Calculated properties

We ran r2SCAN + Landauer transport on Sc at the Σ7 (21-30)[0001] symmetric tilt grain boundary in hcp Ru (substituting for Ru, 3.28 solute atoms per nm²) (remark: this method missed its lab check on pure metals' clean boundaries; may not be converged) and found that its added area-specific resistance vs. the undoped boundary is 0.245 fΩ m², its RA is 0.821 fΩ m², its 1 − T̄ (T̄ = mean electron transmission probability) is 54.6 % and its Landauer–Büttiker conductance per unit area is 0.6651 ×10¹⁵ S/m².

We ran r2SCAN + Landauer transport on the fcc Rh Σ11 (113)[11̄0] symmetric tilt GB with Mn at the boundary (on Rh sites, solute coverage 8.35 atoms/nm²) (remark: this method missed its lab check on pure metals' clean boundaries; what a magnetic solute adds depends strongly on the functional; may not be converged) and found that its added area-specific resistance vs. the undoped boundary is 0.318 fΩ m², its RA is 0.512 fΩ m², its 1 − T̄ (T̄ = mean electron transmission probability) is 54.7 % and its Landauer–Büttiker conductance per unit area is 1.067 ×10¹⁵ S/m².

When C at the asymmetric 61.9° grain boundary (1 -5 5)/(-7 -1 1) (Σ17) in bcc Mo (lowest-energy decoration found, 1.41 solute atoms per nm²) is calculated with PBEsol + Landauer transport (remark: the same calculation in r2SCAN missed its lab check on pure metals' clean boundaries), the added area-specific resistance vs. the undoped boundary is 0.112 fΩ m², the RA is 1.01 fΩ m², the ⟨R⟩ for electrons impinging from the (1 5̄ 5) grain is 54.6 %, the ⟨R⟩ for electrons impinging from the (7̄ 1̄ 1) grain is 56.8 % and the Landauer–Büttiker conductance per unit area is 0.5510 ×10¹⁵ S/m².

When O at the asymmetric 35.4° grain boundary (1 -4 1)/(-11 -4 5) (Σ27) in fcc Cu (lowest-energy decoration found, 2.46 solute atoms per nm²) is calculated with LAK + Landauer transport (remark: the same calculation in r2SCAN missed its lab check on pure metals' clean boundaries; the solute changed the boundary's structure), the added area-specific resistance vs. the undoped boundary is 0.332 fΩ m², the RA is 0.503 fΩ m², the 1 − T̄ (T̄ = mean electron transmission probability) is 36.2 % and the Landauer–Büttiker conductance per unit area is 0.7198 ×10¹⁵ S/m².

When Ti at the Σ5 (210)[001] symmetric tilt grain boundary of Ir (fcc) (on Ir sites, solute coverage 3.03 atoms/nm²) is calculated with PBEsol + SOC + Landauer transport (remark: the same calculation in r2SCAN missed its lab check on pure metals' clean boundaries; may not be converged), the added area-specific resistance vs. the undoped boundary is 0.223 fΩ m², the RA is 0.719 fΩ m², the 1 − T̄ (T̄ = mean electron transmission probability) is 58.5 % and the Landauer–Büttiker conductance per unit area is 0.8130 ×10¹⁵ S/m².

When Al_Ru at the 35.4° Σ27 (1 4̄ 1)/(1̄1 4̄ 5) asymmetric GB in RuAl (CsCl structure) (most stable configuration found, antisite areal density 7.06 nm⁻²) is calculated with LAK + Landauer transport (remark: the same calculation in r2SCAN missed its lab check on pure metals' clean boundaries; includes any change in the boundary's own structure; a lower structure may exist; may depend on the cell's size), the added area-specific resistance vs. the undoped boundary is 1.26 fΩ m².

When the B interstitial at the Σ9 (221)[11̄0] symmetric tilt GB of NiAl (CsCl structure) (number of solute atoms per unit GB area = 4.06 nm⁻²) is calculated with r2SCAN + Landauer transport (remark: this method missed its lab check on pure metals' clean boundaries; a lower structure may exist; the solute changed the boundary's structure; may not be converged), the added area-specific resistance vs. the undoped boundary is 0.33 fΩ m², the RA is 1.45 fΩ m², the 1 − T̄ (T̄ = mean electron transmission probability) is 60.6 % and the Landauer–Büttiker conductance per unit area is 0.4178 ×10¹⁵ S/m².

When substitutional S (Si site) at the (111) twin boundary of NiSi in the MnP structure (number of solute atoms per unit GB area = 2.63 nm⁻²) is calculated with r2SCAN + Landauer transport (remark: this method missed its lab check on pure metals' clean boundaries; may not be converged), the added area-specific resistance vs. the undoped boundary is 0.24 fΩ m², the RA is 1.79 fΩ m², the 1 − T̄ (T̄ = mean electron transmission probability) is 52.3 % and the Landauer–Büttiker conductance per unit area is 0.2919 ×10¹⁵ S/m².

When interstitial F at the Σ11 (113)[1-10] symmetric tilt grain boundary in fluorite CoSi2 (number of solute atoms per unit GB area = 1.07 nm⁻²) is calculated with r2SCAN + Landauer transport (remark: this method missed its lab check on pure metals' clean boundaries; may not be converged), the added area-specific resistance vs. the undoped boundary is -0.2 fΩ m², the RA is 1.79 fΩ m², the 1 − T̄ (T̄ = mean electron transmission probability) is 58.9 % and the Landauer–Büttiker conductance per unit area is 0.3294 ×10¹⁵ S/m².

When S on Ti sites of the (101) twin boundary in the C54 polymorph of TiSi₂ (solute coverage 1.24 nm⁻², axes a < b < c) is calculated with r2SCAN + Landauer transport (remark: this method missed its lab check on pure metals' clean boundaries; may not be converged), the added area-specific resistance vs. the undoped boundary is 0.494 fΩ m², the RA is 1.48 fΩ m², the 1 − T̄ (T̄ = mean electron transmission probability) is 48.7 % and the Landauer–Büttiker conductance per unit area is 0.3300 ×10¹⁵ S/m².